Computed values

A (11-24) slab of hexagonal CaSmGa (space group #194) was studied in r2SCAN meta-GGA, where its E_surf equals 0.92 J/m².
Within r2SCAN meta-GGA, a (210) slab of pyrite-type CdSe2 (space group #205) is found to have an E_surf of 0.35 J/m².
A (12-31) slab of hexagonal Nb3AsTe3 (space group #176) was studied in r²SCAN+rVV10, where its E_surf equals 0.95 J/m².
A (111) slab of orthorhombic YRe2SiC (space group #63) was studied in r²SCAN+rVV10, where its E_surf equals 2.51 J/m².
A (201) slab of monoclinic Sr3Cu2Ga3 (space group #12) was studied in r2SCAN meta-GGA, where its E_surf equals 0.74 J/m².
Within r2SCAN meta-GGA, a (001) slab of tetragonal ScCo2Si2 (space group #139) (spin polarization neglected) is found to have an E_surf of 1.87 J/m².
Within r²SCAN+rVV10, a (10-1) slab of monoclinic CuZnZrTe3 (space group #12) is found to have an E_surf of 0.37 J/m².
Within r2SCAN meta-GGA, a (110) slab of tetragonal LaPtGe (space group #109) is found to have an E_surf of 1.07 J/m².